Crystal; System; Functional; Remark; net Al growth per cycle at 100 °C [atoms/nm²]; net Cu growth per cycle at 100 °C [atoms/nm²]; net Al growth per cycle at 200 °C [atoms/nm²]; net Cu growth per cycle at 200 °C [atoms/nm²]; net Al growth per cycle at 300 °C [atoms/nm²]; net Cu growth per cycle at 300 °C [atoms/nm²]
thermal ALD of CuAl2 on Al-terminated θ-CuAl2(001) from Cu(hfac)(cod), then AlCl3, then H2; doses: 10 Pa for 2 s then 100 Pa for 10 s then 100 Pa for 10 s, with 5 s purges, cod: 1,5-cyclooctadiene, hfac: hexafluoroacetylacetonate; a mean-field microkinetic model on r2SCAN+rVV10//rev-vdW-DF2 (worse than guessing on published processes); "this model missed its lab check; the precursor already loosens a ligand as it lands; the model has no sink for the precursor's carbon, so any that stays limits growth; saturation is unsure, as dense layers rebuild the surface; no growth of CuAl2, with solid Al2O3 favoured; that may be false, as this functional puts deposition too far uphill"; 0.00; 0.00; 0.00; 0.00; -0.0070; 0.00